Ba2SiS4 (barium orthothiosilicate) [P2_1/m] | HSE06 hybrid DFT | avg. NN distance (S) 2.119 Å
Mg4SnGeO8 [Cm] | r2SCAN meta-GGA (remark: doubtful: the cell and its end members may not have kept one structure) | formation energy referenced to the Cmc21 phases of Mg2GeO4 and Mg2SnO4 9.843 meV atom⁻¹
Al4In2SeTe5 [Cm] | DFT-LDA | calculated E_gap 1.36 eV
WPt3Ni [C2/c], (110) surface, 8.4 Å film | DFT (PBEsol) | γ_surf 2.48 J/m2
Hg4S2SeTe [Pmm2], neutral Hg-on-Te antisite, 32-atom cell, from the pure elements | r2SCAN+D4+SOC (remark: doubtful: it includes the strain energy of another functional's geometry) | energy of formation 1.10 eV
AuPd2Sn [P4/mmm], Ga incorporated on the Sn sublattice, site fraction 1/8 | r2SCAN meta-GGA | ΔE_sub -0.31 eV
Cu2La2O3S [R-3m] | HSE06 hybrid DFT | calculated E_gap 3.45 eV
Hf3Pb [P6_3/mmc] | DFT-LDA | cell volume per atom 20.8 Å^3/atom
AgAlGa3 [P6_3mc], neutral Ga antisite on the Ag site, supercell of 40 atoms | HSE06 hybrid DFT (remark: doubtful) | density of states N(E) averaged over approximately E_F ± 0.4 eV 0.287 states/eV per atom
AsLa5P4 [Immm], (001) slab, 10.6 Å thick film | DFT (PBEsol) | work function Φ 3.32 eV
Ni3V2 [Cmcm] | DFT (PBEsol) | cell volume per atom 11.3 Å^3/atom
Au12CuIn3 [Amm2], neutral In antisite on the Au site (site 3 of 7), supercell of 32 atoms | DFT (PBEsol) | density of states N(E) averaged over approximately E_F ± 0.4 eV 0.303 states/eV per atom
Ga8Se5Te3 [Pm], neutral Te self-interstitial, supercell of 32 atoms | TPSSh | calculated max. energy gap near E_F 1.094 eV | calculated HOMO-LUMO energy gap ΔE_HL 1.094 eV
Cu5RuTi6 [Cm], neutral H in an interstitial position, 36-site supercell, all Δμ = 0 relative to the elemental phases | MACE-MPA-0 (machine-learned potential) | energy of formation -0.65 eV
MgCu2In [Fm-3m], (110) surface, 6.6 Å film | DFT (PBEsol) | work function Φ 4.35 eV
Ag4IS2Sn2Te5Zn2 [P1], middle dopant pair | r2SCAN+D3(BJ) (remark: doubtful) | defect–defect interaction energy (negative if attractive) -0.354 eV
Ba3Sc2ZrO9 [P-3m1], neutral O interstitial, 30-atom cell | DFT (PBEsol) | density of states N(E) averaged over approximately E_F ± 0.4 eV 0.738 states/eV per atom
Mn2NPd [C2/m], P incorporated on the N sublattice, site fraction 1/8 | HSE06 hybrid DFT | net μ_spin per cell 0.885 μ_B | maximum site-projected spin moment 3.714 μ_B
NbMnAs [P-62m] | PET-OMat-S (machine-learned potential) (remark: not the ground state) | lowest zone-center optical phonon frequency (negative if imaginary) 92.27 cm⁻¹
Al2CoIr [P4/mmm], (110) slab, 4.1 Å thick film | r2SCAN meta-GGA | γ_surf 2.29 J/m2
Pd3Pb2Te2 [Pmmn], neutral B interstitial, 28-atom cell, from the pure elements | HSE06 hybrid DFT (remark: doubtful: it includes the strain energy of another functional's geometry) | energy of formation 1.90 eV
Al3Fe2Si [Fd-3m] | optPBE-vdW | density of states N(E) averaged over approximately E_F ± 0.4 eV 0.613 states/eV per atom
Hf2Zr3Rh3 [Immm] | SevenNet-0 (machine-learned potential) (remark: doubtful: it relaxed to a cell whose proportions differ from the given one's by over 8%) | cell volume per atom 19.0 Å^3/atom
Mo5Ti2V [I4/mmm], neutral missing vanadium atom, 32-site supercell, all Δμ = 0 relative to the elemental phases | r2SCAN+D3(BJ)-ATM | energy of formation 3.67 eV